First-principles data

compound, system, theory, remark, result
"H/IrSi(011), Si-terminated, axes b < a < c", in-plane cell area 1.57 nm², RPBE//rev-vdW-DF2, not checked against measurements; the thin slab's top layer has slid, "average formation energy per adsorbate with respect to H2 gas, 15.3 adsorbates/nm² -0.29 eV"
adlayer of atomic I on Ru/Si-terminated CsCl-type RuSi(110), in-plane cell area 0.97 nm², r2SCAN+rVV10//rev-vdW-DF2, not checked against measurements, "average formation energy per adsorbate with respect to I2 gas, 7.2 adsorbates/nm² -1.27 eV; average formation energy per adsorbate with respect to I2 gas, 8.2 adsorbates/nm² -1.12 eV"
CHC-covered Al/Co-terminated CoAl(110), in-plane cell area 0.91 nm², optB88-vdW//rev-vdW-DF2, not checked against measurements; lies above a mixture of thinner and denser layers in rev-vdW-DF2, "average formation energy per adsorbate at a coverage of 2.2 nm⁻², relative to gas-phase CH4 and H2 2.40 eV; average formation energy per adsorbate at a coverage of 3.3 nm⁻², relative to gas-phase CH4 and H2 2.37 eV"
an adlayer of atomic Cl on Ru(0001), 1.02 nm² cell, rev-vdW-DF2, -, "average formation energy per adsorbate with respect to Cl2 gas, 1.0 adsorbates/nm² -2.61 eV; average formation energy per adsorbate with respect to Cl2 gas, 2.9 adsorbates/nm² -2.62 eV; average formation energy per adsorbate with respect to Cl2 gas, 3.9 adsorbates/nm² -2.62 eV; average formation energy per adsorbate with respect to Cl2 gas, 5.9 adsorbates/nm² -2.53 eV; average formation energy per adsorbate with respect to Cl2 gas, 6.9 adsorbates/nm² -2.45 eV; average formation energy per adsorbate with respect to Cl2 gas, 7.9 adsorbates/nm² -2.33 eV"
"CH(ads) on δ-Ni2Si(100), Ni termination, axes chosen so that b < a < c", in-plane cell area 1.05 nm², r2SCAN+rVV10//rev-vdW-DF2, not checked against measurements; the surface itself rearranges; at best metastable in rev-vdW-DF2, "average formation energy per adsorbate at a coverage of 9.6 nm⁻², relative to gas-phase CH4 and H2 2.13 eV"
N adlayer on the Mo(111) surface, in-plane cell area 1.2 nm², r2SCAN+rVV10//rev-vdW-DF2, the surface itself rearranges, "average formation energy per adsorbate with respect to N2 gas, 8.3 adsorbates/nm² -1.60 eV; average formation energy per adsorbate with respect to N2 gas, 11.6 adsorbates/nm² -1.42 eV; average formation energy per adsorbate with respect to N2 gas, 14.1 adsorbates/nm² -1.29 eV; average formation energy per adsorbate with respect to N2 gas, 17.5 adsorbates/nm² -1.02 eV; average formation energy per adsorbate with respect to N2 gas, 19.1 adsorbates/nm² -0.92 eV; average formation energy per adsorbate with respect to N2 gas, 20.0 adsorbates/nm² -0.88 eV"
N/TaSi2(10-12) adlayer system with atomic N on the Si termination, in-plane cell area 1.53 nm², r2SCAN+rVV10//rev-vdW-DF2, "not checked against measurements; the surface itself rearranges; may be far too high, as forms that rebuild the surface were set aside", "average formation energy per adsorbate with respect to N2 gas, 16.4 adsorbates/nm² -0.88 eV"
an adlayer of SiH on Ni/Si-terminated NiSi(111), 1.16 nm² cell, r2SCAN+rVV10//rev-vdW-DF2, not checked against measurements; lies above a mixture of thinner and denser layers in rev-vdW-DF2, "average formation energy per adsorbate at a coverage of 3.5 nm⁻², relative to gas-phase SiH4 and H2 -0.88 eV; average formation energy per adsorbate at a coverage of 5.2 nm⁻², relative to gas-phase SiH4 and H2 -0.64 eV"
layer of C adatoms on the Al-terminated (110) face of gamma-phase TiAl, in-plane cell area 1.37 nm², optB88-vdW//rev-vdW-DF2, not checked against measurements; the surface itself rearranges, "average formation energy per adsorbate at a coverage of 2.2 nm⁻², relative to gas-phase CH4 and H2 1.10 eV; average formation energy per adsorbate at a coverage of 11.0 nm⁻², relative to gas-phase CH4 and H2 1.23 eV; average formation energy per adsorbate at a coverage of 11.7 nm⁻², relative to gas-phase CH4 and H2 1.24 eV"
an adlayer of atomic Al on Al-terminated θ-CuAl2(001), 1.46 nm² cell, r2SCAN+rVV10//rev-vdW-DF2, not checked against measurements, "mean formation energy per adsorbate at 0.7 per nm², against Al(s) 0.16 eV; mean formation energy per adsorbate at 10.9 per nm², against Al(s) 0.02 eV; mean formation energy per adsorbate at 13.7 per nm², against Al(s) 0.01 eV; mean formation energy per adsorbate at 14.4 per nm², against Al(s) 0.02 eV; mean formation energy per adsorbate at 15.1 per nm², against Al(s) 0.03 eV; mean formation energy per adsorbate at 15.7 per nm², against Al(s) 0.03 eV"
CH3O adlayer on the Al-terminated Al3Ti(110) surface, in-plane cell area 1.4 nm², optB88-vdW//rev-vdW-DF2, not checked against measurements; the surface itself rearranges, "E_f/adsorbate (mean) at 8.6 per nm², gas references CH4, H2O and H2 -0.37 eV; E_f/adsorbate (mean) at 10.0 per nm², gas references CH4, H2O and H2 -0.35 eV"
layer of NH adsorbed on the silicon/titanium-terminated (131) face of TiSi2 in the C54 structure (indexed with a < b < c), in-plane cell area 1.11 nm², optB88-vdW//rev-vdW-DF2, "not checked against measurements; the surface itself rearranges; at best metastable in rev-vdW-DF2; a forced packing, past saturation", "average formation energy per adsorbate at a coverage of 17.2 nm⁻², relative to gas-phase NH3 and H2 -0.35 eV"
an adlayer of CH on Mo/Si-terminated tetragonal MoSi2(110), 1.25 nm² cell, r2SCAN+rVV10//rev-vdW-DF2, "not checked against measurements; the surface itself rearranges; may be far too high, as forms that rebuild the surface were set aside", "average formation energy per adsorbate at a coverage of 9.6 nm⁻², relative to gas-phase CH4 and H2 1.72 eV"
an adlayer of SiCl on Ir(111), 1.03 nm² cell, r2SCAN+rVV10//rev-vdW-DF2, -, "E_f/adsorbate (mean) at 1.0 per nm², gas references SiH4, HCl and H2 -3.35 eV; E_f/adsorbate (mean) at 1.9 per nm², gas references SiH4, HCl and H2 -3.32 eV; E_f/adsorbate (mean) at 2.9 per nm², gas references SiH4, HCl and H2 -3.29 eV; E_f/adsorbate (mean) at 3.9 per nm², gas references SiH4, HCl and H2 -3.27 eV; E_f/adsorbate (mean) at 4.8 per nm², gas references SiH4, HCl and H2 -3.23 eV; E_f/adsorbate (mean) at 6.8 per nm², gas references SiH4, HCl and H2 -3.15 eV"
adsorbed SiCl on the (111) surface of copper, in-plane cell area 0.9 nm², optB88-vdW//rev-vdW-DF2, lies above a mixture of thinner and denser layers in rev-vdW-DF2, "E_f/adsorbate (mean) at 2.2 per nm², gas references SiH4, HCl and H2 -1.09 eV"
adlayer of MoCp on Si-terminated Mo3Si(110), in-plane cell area 2.03 nm², optB88-vdW//rev-vdW-DF2, "not checked against measurements; a forced packing, past saturation", "average formation energy per adsorbate at a coverage of 4.4 nm⁻², relative to bulk Mo and gas-phase CH4 and H2 5.25 eV; average formation energy per adsorbate at a coverage of 5.9 nm⁻², relative to bulk Mo and gas-phase CH4 and H2 5.90 eV"
an adlayer of atomic Cl on Si-terminated TiSi(210) (axes b < c < a), 0.97 nm² cell, rev-vdW-DF2, not checked against measurements, "average formation energy per adsorbate with respect to Cl2 gas, 1.0 adsorbates/nm² -2.32 eV; average formation energy per adsorbate with respect to Cl2 gas, 2.1 adsorbates/nm² -2.32 eV; average formation energy per adsorbate with respect to Cl2 gas, 3.1 adsorbates/nm² -2.28 eV; average formation energy per adsorbate with respect to Cl2 gas, 4.1 adsorbates/nm² -2.26 eV; average formation energy per adsorbate with respect to Cl2 gas, 6.2 adsorbates/nm² -2.15 eV; average formation energy per adsorbate with respect to Cl2 gas, 7.2 adsorbates/nm² -2.09 eV"
adsorbed SiH on the (111) surface of nickel, in-plane cell area 0.85 nm², optB88-vdW//rev-vdW-DF2, not checked against measurements; the surface itself rearranges, "average formation energy per adsorbate at a coverage of 14.2 nm⁻², relative to gas-phase SiH4 and H2 -0.74 eV"
Br* adlayer on Si-terminated ZrSi2(021) (cell axes c < a < b), in-plane cell area 0.92 nm², RPBE//rev-vdW-DF2, not checked against measurements, "average formation energy per adsorbate with respect to Br2 gas, 1.1 adsorbates/nm² -1.81 eV; average formation energy per adsorbate with respect to Br2 gas, 2.2 adsorbates/nm² -1.78 eV; average formation energy per adsorbate with respect to Br2 gas, 3.3 adsorbates/nm² -1.72 eV; average formation energy per adsorbate with respect to Br2 gas, 4.4 adsorbates/nm² -1.63 eV; average formation energy per adsorbate with respect to Br2 gas, 5.5 adsorbates/nm² -1.50 eV; average formation energy per adsorbate with respect to Br2 gas, 6.6 adsorbates/nm² -1.41 eV"
CHC-covered Si/Ti-terminated Ti5Si3(0001), in-plane cell area 1.44 nm², r2SCAN+rVV10//rev-vdW-DF2, "not checked against measurements; the surface itself rearranges; a forced packing, past saturation; run without spin, with rev-vdW-DF2's change with spin added; the program warned about an electronic state", "average formation energy per adsorbate at a coverage of 9.0 nm⁻², relative to gas-phase CH4 and H2 3.40 eV"
an adlayer of Cp on Co/Si-terminated CoSi2(110), 1.62 nm² cell, r2SCAN+rVV10//rev-vdW-DF2, not checked against measurements; the surface itself rearranges, "average formation energy per adsorbate at a coverage of 3.1 nm⁻², relative to gas-phase CH4 and H2 5.67 eV"
an adlayer of Me-amd on Co/Si-terminated CoSi(100), "1.17 nm² cell, Me-amd: N,N'-dimethylacetamidinate", rev-vdW-DF2, "not checked against measurements; a forced packing, past saturation", "E_f/adsorbate (mean) at 4.3 per nm², gas references CH4, NH3 and H2 3.47 eV"
adlayer of dmap on Al/Ni-terminated NiAl(110), "1.64 nm² cell, dmap: 1-dimethylamino-2-propoxide", r2SCAN+rVV10//rev-vdW-DF2, not checked against measurements, "adsorbate formation energy, averaged over the adlayer at 0.6/nm², with respect to CH4(g), H2O(g), NH3(g) and H2(g) 3.32 eV; adsorbate formation energy, averaged over the adlayer at 1.2/nm², with respect to CH4(g), H2O(g), NH3(g) and H2(g) 3.47 eV; adsorbate formation energy, averaged over the adlayer at 1.8/nm², with respect to CH4(g), H2O(g), NH3(g) and H2(g) 3.60 eV; adsorbate formation energy, averaged over the adlayer at 2.4/nm², with respect to CH4(g), H2O(g), NH3(g) and H2(g) 3.81 eV; adsorbate formation energy, averaged over the adlayer at 3.0/nm², with respect to CH4(g), H2O(g), NH3(g) and H2(g) 4.00 eV; adsorbate formation energy, averaged over the adlayer at 4.3/nm², with respect to CH4(g), H2O(g), NH3(g) and H2(g) 4.25 eV"
adlayer of Cp on Pt(111), in-plane cell area 1.69 nm², RPBE//rev-vdW-DF2, "not checked against measurements; a forced packing, past saturation", "average formation energy per adsorbate at a coverage of 4.7 nm⁻², relative to gas-phase CH4 and H2 7.74 eV"